First-principles data

| compound | symmetry | functional | result | experiment |
|---|---|---|---|---|
| Ca2PI | R-3m, rhombohedral | HSE06 | calculated least direct gap 2.68 eV; calculated band gap with spin-orbit coupling 2.31 eV; calculated least direct gap with spin-orbit coupling 2.68 eV | - |
| K2CuCrSe4 | Fddd, orthorhombic | HSE06 | calculated least direct gap 0.58 eV | - |
| hilgardite-type Eu2B5O9Br | - | HSE06 | calculated least direct gap 3.36 eV | - |
| ZrS3 | Cmcm | HSE06 | calculated least direct gap 1.82 eV; calculated band gap with spin-orbit coupling 1.82 eV | ZrS3 (ZrSe3 type, P21/m): smallest direct gap = 2.57 eV (single crystal, E perpendicular to b, optical absorption); ZrS3 (monoclinic, P21/m): optical gap = 2.17 eV (single crystal, optical transmission) |